Calculated properties

| compound | system | functional | remark | E_vac − E_VBM [eV] |
|---|---|---|---|---|
| SnBiSbS4 | two-dimensional (2D) nanosheet, two layers, parallel, S over S | PBE0@PBE | doubtful | 6.23 |